DFT-LDA predicts that the point defect S(Ge) (q = 0) (site 1 of 4) in SnGe₄S₂Te₃ (Cm) (relative to the pure elements, supercell of 30 atoms) has a formation energy of 1.0 eV.
r2SCAN meta-GGA predicts that the point defect Sn(Al) (site 1 of 3) in GaAl₅As₄Sb₂ (P2) (on 1 of 10 sublattice sites) has a substitution energy of 1.6 eV.
PET-OMat-S (machine-learned potential) predicts that the Nb₂Mo₃(100) surface (C2/m) (t_film = 6.5 Å) has a surface energy of 2.6 J/m².
HSE06+D3 predicts that a sheet of Hf3TiS2Se6 (C2/m) (1 layer) has a calculated band gap of 1.0 eV.
BEEF-vdW predicts that the point defect Si(Sn) in ScZr₃Sn₂ (P4̄m2) (on 1 of 8 sublattice sites) has a density of states within about 0.4 eV of the Fermi level of 0.900 states/eV per atom.
DFT (PBEsol) gives the point defect Ag(Sn) in Ba₂CaSnSe₄ (P2/m) (on 1 of 4 sublattice sites) (remark: doubtful) a substitution energy of 1.6 eV.
BEEF-vdW gives CoCu₅Al₄ (C2/m) a density of states within about 0.4 eV of the Fermi level of 0.497 states/eV per atom, a spin polarisation near the Fermi level of -31.88 % and a largest spin moment on one atom of 1.019 μB.
DFT (PBEsol) gives the point defect Pt(Cr) (6-fold site) in C14 Laves phase TiCr₂ (on 1 of 24 sublattice sites) a substitution energy of -1.3 eV.
r2SCAN meta-GGA gives a neutral Sr vacancy (11-fold site) in Sr2Mg2Sb3 (P-1) (28-atom cell) a mean outward shift of the defect site's first shell of neighbours of -0.001 Å and a largest shift of a host atom of 0.166 Å.
DFT-LDA predicts that the Ca₂Ir₂In(100) surface (P4/mbm) (t_film = 13.7 Å) has a work function of 2.5 eV.
LDA+SOC predicts that the RhIn₂(111) surface (Fm3̄m) (t_film = 7.2 Å) has a density of states within about 0.2 eV of the Fermi level of 0.635 states/eV per atom.
optB88-vdW gives an isolated sheet of epsilon-indium monoselenide (3 layers thick) an electron effective mass of 0.14 electron masses.